First-principles data

1. Si3H8* → SiH3SiH2SiH2* + H* reaction on tmm-precovered (2.1 tmm/nm²) RuSi(110) of CsCl type with Ru/Si termination, 0.97 nm² cell, tmm: trimethylenemethane: harmonic transition-state theory on RPBE//rev-vdW-DF2 (remark: the surface itself rearranges; an adsorbate has partly split) log10 k_b (s⁻¹ per site, unit coverages) at 300 °C -1.7
2. bixbyite In2O3 in Ia-3, interstitial P, charge +5, no free-carrier scattering, 1e20 defects/cm³: HSE06 (partly with r²SCAN force constants) + T-matrix and Boltzmann transport (remark: the same calculation in r2SCAN missed its lab check on dopants that give free carriers; the defect's scattering is probably a little low; rough, as an atom is too loosely held to be harmonic) lattice contribution to thermal conductivity at 300 K including boundary scattering with L_b = 20 nm 2.54 W/m-K, lattice contribution to thermal conductivity at 300 K including boundary scattering with L_b = 100 nm 3.12 W/m-K, lattice contribution to thermal conductivity at 300 K including boundary scattering with L_b = 1000 nm 4.01 W/m-K
3. isolated slab with 8 metal-atom layers built from bulk ferroelectric Pca21 HfO2 in the (110) orientation, polar axis: c, adsorbate: O as peroxide, atoms added per face per cell: 1, cell area: 36 Å²: LDA on r²SCAN+rVV10 geometries (remark: not checked against measurements) magnitude of the vacuum-level offset between the two faces 0.00 eV
4. proton dissociation step [Co(C3H4N2)(H2O)5]^3+ <=> [Co(C3H4N2)(OH)(H2O)4]^2+ + H^+ in water, ligand, in any protonation state: imidazole: ωB97M-V/C-PCM//B3LYP-D4 with no outer waters and a literature proton hydration energy (remark: the same calculation in ωB97M-V/SMD missed its lab check; a species may have a lower form) acidity constant pK_a at 25 °C -12.2
5. W2C in P-31m, dissolved Sn, rich limits set by the pure elements or spontaneous vacancies, ignoring other compounds: r2SCAN (remark: this method missed its lab check; this route is in doubt) equilibrium activation energy Q for diffusion via W vacancies in the W-rich limit, measured from its lowest-energy site 3.71 eV, equilibrium activation energy for diffusion by the W vacancy mechanism, relative to its most stable site (C-rich limit) 3.66 eV
6. (101)-oriented alpha-cristobalite SiO2 with a silanol number of 4.9 OH/nm2 (all single silanols), reaction Y-O-H* + GaMe3 → Y-O-GaMe2* + CH4 (next cycle's ligand exchange; following O-H* + YCp3 → O-Y(C5H5)2* + CpH and then O-Y(C5H5)2* + H2O → O-Y(C5H5)(OH)* + CpH and then O-Y(C5H5)(OH)* + H2O → O-Y(OH)2* + CpH; the grafted Y is bonded to three O and one OH of the surface), 1.63 nm² supercell: r²SCAN+rVV10 (remark: a surface group had already gained or lost an atom, unlike in the equation; the starting fragment isn't quite the equation's; charges from the smooth valence density) Bader charge on the reacting O atom in the transition state -1.33 e, Bader charge on the reacting H atom in the transition state 0.43 e, Bader charge on the reacting Ga atom in the transition state 1.43 e, Bader charge on the reacting C atom in the transition state -0.33 e
7. hexagonal La2O3, carbon atom occupying an oxygen lattice site (C_O), overall spin moment 1 μB when the defect charge is +3, 2 μB when it is +2, metastable arrangement when it is +2: HSE06 (remark: one charge is never the lowest (negative U); a lower electronic state was found; the carrier changes its orbital on the way; such barriers missed their lab check, and real ones can be far lower) Marcus barrier for electron capture in charge state +3 0.00 eV
8. wurtzite AlN with 12.5% In and 12.5% La on the cation sublattice, zero stress, one Al36In6La6N48 SQS supercell, coherent switching path through the planar layered-hexagonal structure: r²SCAN+rVV10 (remark: not checked against measurements) ferroelectric switching barrier 306.0 meV per formula unit, relative energy of the reversed state (initial state = 0, dopants not redistributed) 6.3 meV per formula unit, spontaneous polarisation along c, taken as half the switched charge 121.0 μC cm⁻²
9. amorphous 2:1:3 indium-gallium-zinc oxide, H atom (neighbours In at 1.74 Å (which has 4 O); nearest O at 2.39 and 2.64 Å) at an O vacancy holding two H (charge 0; as two H on metals; the missing O was bonded to 4 In; nearest metals In at 2.2 Å, In at 2.3 Å, In at 2.4 Å, In at 2.8 Å and Zn at 3.0 Å): r2SCAN (remark: such values missed their lab check, which had only other elements; a learned potential made the glass) ²H quadrupolar coupling constant (C_Q) 0.057 MHz, electric-field-gradient (EFG) asymmetry η 0.02
10. amorphous indium zinc oxide with an atomic In:Zn ratio of 2:1, O atom (bonded to 3 In and 1 Zn; 2.65 Å from the defect) at two interstitial H from a split H2 (charge 0; as one H on metal and a hydroxyl; the metals nearest to either H are Zn at 1.6 Å, Zn at 2.4 Å, In at 2.5 Å, Zn at 2.6 Å and In at 2.7 Å): LAK on r²SCAN geometries (remark: such values missed their lab check; a learned potential made the glass) C_Q (e²qQ/h) of ¹⁷O -1.58 MHz
11. monoclinic ZrO2, complex formed by a fluorine atom occupying an oxygen lattice site and a calcium atom occupying a zirconium lattice site (F_O–Ca_Zr), q = 0, S = 1/2, 3-fold coordinated O site with a mean Zr–O distance of 2.09 Å, approximate C1 symmetry: HSE06 (remark: this charge is never the stable one) total spin-up minus spin-down population of the Ca atoms 0.01 electrons, total spin-up minus spin-down population of the F atoms 0.00 electrons, total spin-up minus spin-down population of the O atoms 1.01 electrons, total spin-up minus spin-down population of the Zr atoms -0.03 electrons
12. amorphous In-Ga-Zn oxide (In:Ga:Zn = 3:1:1), Zn atom (bonded to 4 O; 3.27 Å from the defect) at interstitial H (charge -1; as a hydroxyl; nearest metals Ga at 2.4 Å, Ga at 2.4 Å, In at 3.0 Å, In at 3.0 Å and Zn at 3.3 Å): LAK on r²SCAN geometries (remark: such values missed their lab check; a learned potential made the glass; metals trap two of the electrons, and in HSE06 such forms are almost never as stable as charge +1; includes a lasting rearrangement of the glass) ⁶⁷Zn C_Q -8.1 MHz
13. amorphous indium zinc oxide with an atomic In:Zn ratio of 1:2, O atom (neighbours Zn at 1.96 Å (which has 4 O), Zn at 1.99 Å (4 O), In at 2.20 Å (5 O), In at 2.26 Å (6 O)), pristine structure from quench run 2, 1 eV line broadening, absolute energy scale set by the measured peak of ZnO: r²SCAN with half a core hole (remark: not checked against measurements; a learned potential made the glass) O K-edge XAS peak cross-section (1st of 4 peaks) 0.94 Mb, O K-edge XAS intensity at the top of peak 2 of 4 (as a cross section) 0.97 Mb, maximum cross-section of the 3rd of 4 peaks in the O K-edge absorption spectrum 0.68 Mb, cross section at the 4th of 4 maxima in the O K-edge XANES 0.49 Mb
14. bare α-Al2O3 (0001) substrate, N atom (bonded to 2 C and Al, and to Al of the surface; one of 3 alike) of intact adsorbed Al(NMe2)3, surface concentration Γ = 0.73 nm⁻²: r²SCAN on r²SCAN+rVV10 geometries (remark: partly dissociated, with a bond stretched by over 18%) net Bader charge of the nitrogen atom in the ground state -1.51 e, q_Bader(N) with the core hole (hole charge included) -1.32 e, extra electrons in the adsorbate's Bader volumes with the core hole relative to the ground state (overestimate of charge transfer) 0.15
15. TS of the oxidative addition RhCl3(g) + Si2H6(g) → Rh(SiH3)2Cl3(g), triplet pathway, step 2 of 2: ωB97X-D3(BJ) magnitude of the imaginary vibrational frequency 347 cm⁻¹, bond length d_Rh–H of the additional bond between the two reacting species 2.02 Å, Rh-H Mayer bond order (extra bond between the reactants) 0.22, total Hirshfeld charge of the reactant 1 fragment -0.21 e, spin density summed over the first reactant's atoms 1.70
16. CH3CHI adsorbed on Rh(111) precovered with 1.9 (EtCp) per nm², 1.57 nm² cell: optB88-vdW//rev-vdW-DF2 (remark: the same calculation in rev-vdW-DF2 missed its lab check on clean surfaces) formation energy relative to CH4(g), HI(g) and H2(g) 0.91 eV
17. outward N diffusion at Ti5Si3(0001) (Si/Ti termination), N coverage 10.4 atoms/nm² (5 per cell), most weakly bound atom moving from its most stable subsurface site (depth ≤ 2.15 Å) to its most stable surface site, the rest staying adsorbed: r²SCAN+rVV10 + harmonic transition-state theory on rescaled rev-vdW-DF2 geometries and vibrations (remark: not checked against measurements; the slab may have a lower magnetic state; metastable, as a structure with one of the layer's atoms under the surface lies lower; the highest saddle may be that of a move along the surface; rough, as the saddle is mainly a motion of other atoms) base-10 logarithm of the rate constant in s⁻¹ at 200 °C -23.2, base-10 logarithm of the rate constant in s⁻¹ at 300 °C -16.9, base-10 logarithm of the rate constant in s⁻¹ at 400 °C -12.4
18. single platinum adatom at an A-type step, with its square microfacet, on Mg(0001): r²SCAN+rVV10 (remark: this method missed its lab check on metal adatoms; the adatom is metastable, as it's lower once it enters or rearranges the surface) adsorption energy at the base of the step, with respect to an isolated atom (negative means binding) -6.969 eV
19. reaction Ru(CH2CHCHCH2)(PhEt)* + O* → Ru(CH2CHCHCH2)* + cyclo[C(CH2CH3)(O)CHCHCHCHCH]* on Ru(0001) precovered with 5.0 O per nm², 1.59 nm² cell, PhEt: ethylbenzene: harmonic transition-state theory on r²SCAN+rVV10//rev-vdW-DF2 (remark: the same calculation in rev-vdW-DF2 missed its lab check on clean surfaces' barriers; a pose with a barely broken bond is lower; an adsorbed state may be short-lived; the barrier may be far too high, as the path may not begin at the reactant's lowest pose; the barrier may be too low, as DFT didn't follow the whole path; DFT didn't follow the whole path; may be too fast, as any rise to the separated fragments isn't counted) log₁₀(k_1/s⁻¹), forward step, per site with θ = 1 for each adsorbed reactant, T = 200 °C -3.5, log₁₀(k_1/s⁻¹), forward step, per site with θ = 1 for each adsorbed reactant, T = 300 °C -0.6, log₁₀(k_1/s⁻¹), forward step, per site with θ = 1 for each adsorbed reactant, T = 400 °C 1.5
20. protonolysis reaction RuClF4(g) + HCl(g) → RuCl2F3(g) + HF(g): PW6B95-D3(BJ)//ωB97X-D3(BJ) (remark: the same calculation in ωB97M-V missed its lab check on activation energies) enthalpy of activation at 298 K relative to the separated reactants on the quartet path -32.4 kJ/mol
21. Au in Fm-3m, #225, (111) cleavage with Ni replacing Au atoms at the fracture plane, Ni areal density 3.39 nm⁻², i.e. 1 per 4 in-plane primitive cells, uncharged cell, interlayer spacing 2.38 Å at the cut: RPBE on rescaled r²SCAN geometries (remark: not checked against measurements; may be of another magnetic state) W_sep(with Ni) − W_sep(pure) per Ni atom for rigid cleavage 0.58 eV, peak cohesive stress in unrelaxed cleavage, approximated by the stress at r2SCAN's peak-stress opening 12.4 GPa, relative change in cohesive strength vs. the pure crystal (estimated at the r2SCAN peak-stress separation) 27.3 %
22. clean Ag(111), ordered monolayer of the carboxylic acid C12H25NO2 (R-COOH → RCOO* + ½ H2, R = 11-aminoundecyl), molecules packed at 4.63 per nm², 1 to a cell: rev-vdW-DF2 (remark: this kind of calculation missed its lab check; such changes were mostly too negative) overlayer-induced change in work function ΔW -0.47 eV
23. cyclo[CH(SiI)CHCHCHCH]* → cyclo[CH(Si)CHCHCHCH]* + I* step on tetragonal MoSi2(110) (Mo/Si termination): optB88-vdW//rev-vdW-DF2 (remark: not checked against measurements) Δ_rE for separately adsorbed species 0.17 eV
24. interstitial-type O defect near the boundary of non-crystalline HfO2 on non-crystalline InGa3Zn2O8, 0.1 Å deep in amorphous HfO2 measured from interface 2, +2 state with 1 Hf and 2 O neighbours, -2 state with 2 Hf and 1 In neighbours: r2SCAN (remark: one site in one model; shallow levels aren't counted) stable charge state at the a-InGa3Zn2O8 VBM 0.00 e, stable charge state at the CBM of amorphous InGa3Zn2O8 -2 e
25. cubic Y2O3 in Ia-3, #206, complex formed by a hafnium atom occupying an yttrium lattice site and a calcium atom occupying an yttrium lattice site (Hf_Y–Ca_Y), charge -1, spin 1/2, on the Y site with 6 O at a mean 2.28 Å and the Y site with 6 O at a mean 2.28 Å, about C1 symmetry, nucleus: Hf with 6 O at 2.06 to 2.20 Å, part of the defect, 3.53 Å from the atom with the most spin: PBEsol on HSE06 geometries net spin within the atom's Voronoi cell 0.005 electrons
26. zircon-type HfSiO4, complex formed by a phosphorus atom occupying a silicon lattice site and a nitrogen atom occupying an oxygen lattice site (P_Si–N_O), charge -1, spin 1/2, about C1 symmetry, nucleus: Si with 4 O at 1.61 to 1.63 Å, 3.65 Å from the atom with the most spin: DD-PBE0 on HSE06 geometries (remark: this charge is never the stable one) net spin within the atom's Voronoi cell 0.008 electrons
27. IrAl(110)/TaN(111)/IrAl(110) sandwich with CsCl-type IrAl and 7 atomic planes of N-terminated rock-salt TaN, layers given from bottom to top, coincidence supercell of 8:12:8 surface cells, strain ≤ 3.2%, close-packed directions rotated by 7° then 7° from one crystal to the next: r2SCAN (remark: an idealized interface; a layer is distorted or partly rebuilt) interlayer spacing at the bottom IrAl/TaN interface 2.88 Å, minimum Al-N distance at the interface between the lower IrAl and the TaN 2.79 Å, minimum Ir-N distance at the interface between the lower IrAl and the TaN 3.38 Å
28. NH3 + F → NH2 + HF reaction with all species adsorbed on Ir(100): harmonic transition-state theory on rev-vdW-DF2 (remark: this method missed its lab check on barriers) log10 k_b (s⁻¹ per site, unit coverages) at 300 °C 4.8
29. P occupying a lattice site of Si with additional H near the interface between a film of Si2N2O and its Si(001) substrate, Si side of interface 1, d = 3.5 Å: HISS (remark: one site in one model; an unsure charge correction; the same calculation in HSE06 missed its lab check) Fermi energy relative to the Si VBM at which charge states +2 and +1 are equally stable 0.87 eV
30. SiC in F-43m, P on C's site at the Si core of the 30° Shockley partial, Burgers vector 1/6⟨112⟩, line along ⟨110⟩, glide plane (111), core structure: glide set, with its core atoms paired along the line, one defect per 12.3 Å of line: r2SCAN nearest-neighbor distance of P at the dislocation core, charge state +1 2.13 Å, Löwdin Q(P), core site, charge state +1 -0.13 e, distance r from the core center, most stable site, charge state +1 2.7 Å, ΔV/V (Voronoi) of its most favorable site in the clean core (q = +1) 6.6 %
31. SiH2I adsorbed on the CH3O-precovered Si-terminated NbSi2(10-12) surface (7.8 CH3O/nm²), surface cell area 1.53 nm²: optB88-vdW//rev-vdW-DF2 (remark: the same calculation in rev-vdW-DF2 missed its lab check on clean surfaces; the surface itself rearranges; the layer rearranges into a higher form than its reference, and a lower one may exist; an adsorbed state may be short-lived; a bond is so stretched that an adsorbate may be little more than its pieces; the clean surface was searched harder than the layer) change in adsorption energy relative to the clean surface (positive = weaker binding) 1.75 eV
32. the aqueous reaction H15FSi10 (SMILES F[Si]12[SiH2][SiH]3[SiH2][SiH]([SiH2][SiH]([SiH2]3)[SiH2]1)[SiH2]2) + HOCl → HCl + H15FOSi10 (SMILES F[Si]12O[SiH2][SiH]3[SiH2][SiH]([SiH2][SiH]([SiH2]3)[SiH2]1)[SiH2]2), undissociated molecules at 1 mol/L in pure water, no explicit solvent: ωB97M-V/SMD//B3LYP-D4 (remark: checked against only a few measurements) ΔG at 25 °C -414.7 kJ/mol, reaction energy (electronic, no ZPE or thermal corrections) -419.1 kJ/mol